Calculated properties

[RPBE ΔSCF on r²SCAN+rVV10 geometries] clean RuAl(110) slab, O atom (bonded to C and Ti) of intact adsorbed Ti(OMe)4, surface coverage 1.00 nm⁻² (remark: its lab check passed, but had no case like this): O 1s binding energy (referenced to the Fermi level, calibrated to one measured line) = 530.92 eV
[PBEsol ΔSCF on r²SCAN+rVV10 geometries] a-SiO2 with OH coverage of 4.1 nm⁻², O atom (in O2S; bonded to S, and to Si of the surface; accepting an H bond from O) of reacted SO2 (inserted into a surface Si-O bond), surface coverage 0.69 nm⁻² (remark: its lab check passed, but had no case like this; one small patch, and a learned potential made the glass; the surface is metastable, as it has a lower form; other products may be lower): O 1s BE (vs. E_vac of the adsorbate-free surface, one-point calibration to experiment) = 538.98 eV, O 1s relative binding energy (substrate line set to zero) = 0.82 eV